elementary step CHC(CH)O* + * → CHCO* + CH* on Ru(10-15) / rev-vdW-DF2 (remark: not checked against measurements) / reaction energy with each species adsorbed separately: -0.55 eV